First-principles data

Compound, Symmetry, Method, Result, measured
monoclinic sodium lithium bromide Na5LiBr6, "C2/m, No. 12", r²SCAN+rVV10 shifted to the HSE06 gap, long-wavelength refractive index 1.71; ε∞ 2.92; n at 589 nm 1.74; Δn(λ → ∞) 0.000; Δn at 589 nm 0.000; Abbe's number 37, -
trigonal lithium silver manganese chloride LiAgMnCl6, "P-31c, No. 163", r²SCAN+U, local magnetic moment on Ag -0.15 μB; local magnetic moment on Mn 3.44 μB; local magnetic moment on Cl -0.08 μB, -
RbCaCuCl4, P21/m, r²SCAN+rVV10, volume 25.3 Å³ per atom, -
ErCuSb2, P4/nmm, DFT-r2SCAN, absorption cross section per unit volume of a small sphere in water from 400 to 700 nm 13 μm²/μm³; absorption cross section per unit volume of a small sphere in water from 700 to 1350 nm 6.0 μm²/μm³, -
monoclinic ScSeS, "C2/m, No. 12", DFT-r2SCAN, C46 2.9 GPa, -
Sr3Ni2Zn9, Immm, DFT-r2SCAN, Im ε_inter at ħω = 3 eV 8.7; Im ε_inter at ħω = 5 eV 4.0, -
rhombohedral intermetallic Co3Al4, "R-3m, No. 166", DFT-r2SCAN, "plasma frequency ωp 5.24 eV; root-mean-square Fermi velocity 6.30 ×10⁵ m/s; ρ0 × λ 14.9 ×10⁻¹⁶ Ω m²; ħω_p,min 4.63 eV; Drude plasma energy (maximum over directions) 5.52 eV; ρ0λ along the best axis 13.3 ×10⁻¹⁶ Ω m²", -
monoclinic C12H12CuN2O6S, "C2/c, No. 15", r²SCAN+rVV10, number of 2p electrons per carbon atom in filled states 2.7; occupied C 2p band center relative to the valence band maximum -5.25 eV; number of 2p electrons per oxygen atom in filled states 5.0; occupied O 2p band center relative to the valence band maximum -3.62 eV; number of 3p electrons per sulfur atom in filled states 1.2; occupied S 3p band center relative to the valence band maximum -6.23 eV, -
V2Mn4Al3, P-3m1, DFT-r2SCAN, average partial charge on vanadium by Bader partitioning 0.52 e; average partial charge on manganese by Bader partitioning -0.50 e; average partial charge on aluminum by Bader partitioning 0.32 e, -
monoclinic cesium rubidium tin selenide CsRbSnSe3, "C2/m, No. 12", r²SCAN+rVV10 shifted to the HSE06 gap, refractive index nb at 589 nm 2.18; refractive index n at 589 nm for polarisation normal to (100) 2.27; refractive index for 589 nm light polarised parallel to the c-axis 2.29, -
hexagonal scandium tantalum boride Sc2TaB6, "P6/mmm, No. 191", DFT-r2SCAN, Sc 3d partial density of states at the Fermi level per eV per Sc atom 0.35; Ta 5d partial density of states at the Fermi level per eV per Ta atom 0.36; B 2p partial density of states at the Fermi level per eV per B atom 0.069, -
orthorhombic intermetallic MnPt5Zn6, "Cmmm, No. 65", DFT-r2SCAN, number of 3d electrons per manganese atom in filled states 5.6; centroid of the occupied Mn 3d PDOS (EF = 0) -3.29 eV; number of 5d electrons per platinum atom in filled states 9.3; centroid of the occupied Pt 5d PDOS (EF = 0) -3.50 eV; number of 3d electrons per zinc atom in filled states 10; centroid of the occupied Zn 3d PDOS (EF = 0) -7.51 eV, -
pyrite-type palladium diantimonide, -, DFT-r2SCAN, C11 176 GPa; C12 55.8 GPa; C44 26.6 GPa, -
apatite calcium fluoride phosphate, -, r²SCAN shifted to the HSE06 gap, index of refraction at 589 nm for light polarized perpendicular to the c-axis 1.66; refractive index for 589 nm light polarised parallel to the c-axis 1.67, "refractive index 1.6325 (fluorapatite, at 589 nm, in the basal plane, synthetic), refractive index 1.631 (fluorapatite, single crystal, at 589 nm, along c, natural mineral, colorless, Sweden)"
Sn3Sb2Se, P21/c, r²SCAN+rVV10, average partial charge on tin by Bader partitioning 0.54 e; average partial charge on antimony by Bader partitioning -0.38 e; average partial charge on selenium by Bader partitioning -0.87 e, -
monoclinic intermetallic CoNi5Rh4, "C2/m, No. 12", DFT-r2SCAN, number of 3d electrons per cobalt atom in filled states 7.6; centroid of the occupied Co 3d PDOS (EF = 0) -3.05 eV; number of 3d electrons per nickel atom in filled states 8.7; centroid of the occupied Ni 3d PDOS (EF = 0) -2.25 eV; number of 4d electrons per rhodium atom in filled states 8.3; centroid of the occupied Rh 4d PDOS (EF = 0) -3.06 eV, -